Simulation summary

Zr4TiVN6 (#38) by PET-OMat-S (machine-learned potential) -> mean atomic volume 11.2 Å³ per atom